We ran RPBE + harmonic transition-state theory on rescaled rev-vdW-DF2 geometries and vibrations on O penetration into Ru(101̄1) (weakest-bound of 3 O adatoms per supercell (4.5 atoms/nm²), from its preferred subsurface site in the top 2.15 Å to its preferred site 2.15 to 4.3 Å below the surface, others still adsorbed) (remark: not checked against measurements) and found that its decimal logarithm of the rate constant k in reciprocal seconds at 200 °C is -14.0, its decimal logarithm of the rate constant k in reciprocal seconds at 300 °C is -9.3 and its decimal logarithm of the rate constant k in reciprocal seconds at 400 °C is -5.9.
When Cl diffusion into the Si-terminated C49-TiSi₂(021) surface (axes a < c < b, 1.2 Cl atoms/nm², from its most stable site on the surface to that up to 2.37 Å deep) is calculated with rev-vdW-DF2 + harmonic transition-state theory (remark: not checked against measurements; the real surface would probably be partly covered by its own adatoms; the saddle leads to a state with a displaced host atom), the decimal logarithm of the rate constant k in reciprocal seconds at 200 °C is -57.4, the decimal logarithm of the rate constant k in reciprocal seconds at 300 °C is -45.2 and the decimal logarithm of the rate constant k in reciprocal seconds at 400 °C is -36.7.
We ran RPBE + harmonic transition-state theory on rescaled rev-vdW-DF2 geometries and vibrations on outward diffusion of N at the Si-terminated ZrSi2(021) surface (axes c < a < b, the most weakly bound atom of an adsorbed layer of 4.9 N atoms/nm² (3 per cell), with the others left on the surface, from its most stable site 2.58 to 5.16 Å deep to that up to 2.58 Å deep) (remark: not checked against measurements; a lower route may have been missed) and found that its decimal logarithm of the rate constant k in reciprocal seconds at 200 °C is 7.7, its decimal logarithm of the rate constant k in reciprocal seconds at 300 °C is 8.7 and its decimal logarithm of the rate constant k in reciprocal seconds at 400 °C is 9.3.